Calculated properties

Within r2SCAN, aluminum diffusing interstitially in bixbyite Sc₂O₃ (space group Ia3̄) (q=+3) is found to have an E_mig for 3D diffusion of 1.65 eV.

The boron–vacancy pair moving on the silicon sublattice in 3C-SiC (q=0, unpaired electrons: 1) was studied in HSE06 (remark: this method missed its lab check), where its barrier to long-range migration in 3D equals 7.65 eV.